- Au2SnBi2(010) slab (#11), 4.3 Å film: HSE06 hybrid DFT density of states within about 0.2 eV of the Fermi level 0.207 states/eV per atom
- Ag3SeF2(010) slab (#71), 5.2 Å film: DFT (PBEsol) density of states within about 0.2 eV of the Fermi level 0.250 states/eV per atom
- ScZrZn3 (Cmcm), (001) surface, 8.5 Å film: r²SCAN+D3(BJ)-ATM density of states within about 0.2 eV of the Fermi level 1.262 states/eV per atom
- CoPt2 (P-62m), (10-10) surface, 18.9 Å film: HSE06 hybrid DFT density of states within about 0.2 eV of the Fermi level 0.314 states/eV per atom, spin polarisation near the Fermi level -29.23 %, largest spin moment on one atom 2.506 μB
- MnAl5(10-10) slab (#182), 4.1 Å film: r2SCAN meta-GGA density of states within about 0.2 eV of the Fermi level 0.497 states/eV per atom, spin polarisation near the Fermi level -26.17 %, largest spin moment on one atom 3.164 μB
- NbCu2 (I4/mmm): DFT-LDA density of states within about 0.2 eV of the Fermi level 0.729 states/eV per atom, mean Fermi velocity 5.600 10⁵ m/s
- Au3Ag8(100) slab (#12), 8.7 Å film: r2SCAN meta-GGA (remark: doubtful) density of states within about 0.2 eV of the Fermi level 0.274 states/eV per atom
- VCr (#65): DFT (PBEsol) density of states within about 0.2 eV of the Fermi level 0.902 states/eV per atom, mean Fermi velocity 4.640 10⁵ m/s
- Cu5Zn6(001) slab (#71), 11.3 Å film: PBEsol+D3 density of states within about 0.2 eV of the Fermi level 0.282 states/eV per atom
- Y2FeGa6 (Fm-3m), (111) surface, 4.9 Å film: HSE06 hybrid DFT density of states within about 0.2 eV of the Fermi level 0.243 states/eV per atom, largest spin moment on one atom 2.798 μB
- InGeGaTe3(11-20) slab (#156), 8.4 Å film: DFT (PBEsol) density of states within about 0.2 eV of the Fermi level 0.234 states/eV per atom
- Mg3Ir2PtIn3(10-10) slab (#189), 13.2 Å film: r²SCAN+SOC density of states within about 0.2 eV of the Fermi level 0.398 states/eV per atom
- TiNiZnIn (F-43m): DFT (PBEsol) density of states within about 0.2 eV of the Fermi level 0.527 states/eV per atom, mean Fermi velocity 3.843 10⁵ m/s
- Y3AsS2 (#164): HSE12 density of states within about 0.2 eV of the Fermi level 0.282 states/eV per atom
- Ti2Rh(001) slab (#63), 10.9 Å film: HSE06 hybrid DFT density of states within about 0.2 eV of the Fermi level 0.712 states/eV per atom
- Ti4CP2N (P-3m1), (11-20) surface, 4.7 Å film: HSE06 hybrid DFT density of states within about 0.2 eV of the Fermi level 0.265 states/eV per atom